Relaxed structures from a DFT study of a recoiling S atom in MoS2; 2H polytype, bonded to 3 Mo, 150-atom cell at 0 K, at r2SCAN+rVV10's lattice, away from that neighbour, 98° from pointing at a bonded neighbour, 133° from the c axis, on a line that passes 0.2 Å from the S atom 4.8 Å ahead

They can include metastable forms, forms that only their symmetry keeps from distorting, and reference structures, such as a clean host or a free molecule. Many lattices were held, and may come from another functional. Learned potentials proposed many of the starting structures, and made any amorphous part.

A supercell after a recoil (50 Mo and 100 S atoms), relaxed in r2SCAN:
150
Lattice="6.3464 5.4961 -12.4355 1.5866 8.2442 12.4355 15.8659 0 0" pbc="T T T"
S 7.928 6.399 -10.993
S 11.135 6.39 -11.015
S 14.339 6.401 -10.987
S 20.636 6.418 -10.95
S 17.493 6.42 -10.947
Mo 9.536 7.328 -9.496
Mo 12.728 7.33 -9.489
Mo 7.955 4.598 -9.398
Mo 11.134 4.598 -9.409
Mo 14.31 4.596 -9.399
Mo 17.48 4.6 -9.383
Mo 20.65 4.6 -9.382
Mo 15.897 7.345 -9.417
Mo 19.067 7.347 -9.391
Mo 22.235 7.346 -9.428
S 14.289 6.448 -7.877
S 7.974 6.452 -7.882
S 11.13 6.464 -7.905
S 6.376 3.685 -7.831
S 9.549 3.699 -7.837
S 12.717 3.697 -7.838
S 15.89 3.681 -7.835
S 19.066 3.673 -7.833
S 17.472 6.441 -7.84
S 20.668 6.445 -7.844
S 14.31 4.626 -4.697
S 17.498 4.606 -4.715
S 4.838 4.666 -4.681
S 7.932 4.696 -4.656
S 11.131 4.653 -4.672
S 19.156 7.348 -4.679
S 15.891 7.364 -4.666
S 20.73 10.011 -4.657
S 17.495 10.073 -4.676
S 12.704 7.409 -4.569
S 14.258 10.072 -4.566
S 9.489 7.407 -4.534
S 7.991 10.002 -4.536
S 11.117 10.076 -4.196
Mo 3.216 3.697 -3.152
Mo 12.728 3.682 -3.155
Mo 15.905 3.684 -3.162
Mo 6.381 3.715 -3.125
Mo 9.548 3.695 -3.144
Mo 14.316 6.422 -3.097
Mo 17.507 6.428 -3.149
Mo 4.846 6.458 -3.088
Mo 15.919 9.181 -3.091
Mo 19.107 9.159 -3.124
Mo 7.928 6.447 -3.022
Mo 11.129 6.43 -3.047
Mo 6.379 9.133 -3.022
Mo 9.463 9.123 -2.861
Mo 12.79 9.137 -2.893
S 9.57 1.849 -1.611
S 12.721 1.844 -1.616
S 3.206 1.885 -1.575
S 6.407 1.874 -1.581
S 15.878 1.871 -1.594
S 11.145 4.55 -1.573
S 4.782 4.619 -1.577
S 14.324 4.565 -1.591
S 17.49 4.598 -1.611
S 15.935 7.327 -1.569
S 19.09 7.324 -1.574
S 17.528 10.102 -1.578
S 7.972 4.582 -1.549
S 6.358 7.331 -1.494
S 12.755 7.251 -1.456
S 14.411 10.115 -1.455
S 20.651 10.104 -1.548
S 9.524 7.234 -1.421
S 7.856 10.122 -1.422
S 11.14 10.093 -1.359
S 3.179 3.669 1.371
S 6.395 3.669 1.379
S 9.586 3.669 1.447
S 15.851 3.67 1.433
S 4.788 6.456 1.384
S 7.99 6.45 1.429
S 17.447 6.455 1.413
S 12.719 3.674 1.482
S 11.149 6.435 1.493
S 14.293 6.438 1.485
S 6.381 9.218 1.461
S 9.555 9.191 1.5
S 12.721 9.179 1.514
S 15.884 9.192 1.491
S 19.059 9.221 1.452
S 7.951 11.929 1.499
S 11.129 11.912 1.497
S 14.313 11.912 1.495
S 17.487 11.93 1.492
S 20.651 11.941 1.496
Mo 4.785 4.597 2.909
Mo 7.978 4.599 2.947
Mo 17.457 4.601 2.932
Mo 19.055 7.36 2.947
Mo 11.139 4.596 3.031
Mo 14.303 4.597 3.024
Mo 9.549 7.346 3.028
Mo 15.891 7.348 3.02
Mo 6.382 7.36 2.955
Mo 7.959 10.099 3.044
Mo 17.479 10.099 3.037
Mo 20.652 10.099 3.027
Mo 12.721 7.345 3.056
Mo 11.133 10.095 3.061
Mo 14.308 10.095 3.058
S 3.156 3.66 4.415
S 6.406 3.662 4.429
S 4.783 6.463 4.434
S 15.915 3.69 4.545
S 7.936 6.412 4.536
S 17.502 6.41 4.525
S 9.528 3.69 4.557
S 12.725 3.687 4.591
S 11.123 6.423 4.595
S 14.322 6.422 4.59
S 6.368 9.154 4.568
S 9.538 9.167 4.602
S 12.722 9.176 4.615
S 15.904 9.166 4.595
S 19.068 9.152 4.562
S 4.748 4.564 6.377
S 12.736 7.324 7.72
S 11.127 10.112 7.721
S 14.32 10.099 7.714
S 17.505 10.078 7.736
S 9.521 7.324 7.769
S 15.941 7.309 7.76
S 4.803 10.075 7.764
S 7.954 10.108 7.759
S 3.249 7.289 7.86
S 6.337 7.304 7.866
Mo 11.154 6.426 9.289
Mo 14.323 6.414 9.289
Mo 3.2 9.18 9.332
Mo 6.392 9.188 9.34
Mo 9.559 9.186 9.289
Mo 12.729 9.177 9.259
Mo 15.9 9.176 9.278
Mo 1.614 6.416 9.383
Mo 7.972 6.429 9.384
Mo 4.79 6.501 9.537
S 12.737 7.355 10.825
S 9.602 7.37 10.863
S 15.86 7.37 10.859
S 3.137 7.414 10.972
S 6.447 7.414 10.974
